At the a fit to the RPA's screening (on r²SCAN's bands) level, Rb2Te [P63/mmc, hexagonal] shows an inverse range of the screening of 1.11 Å⁻¹.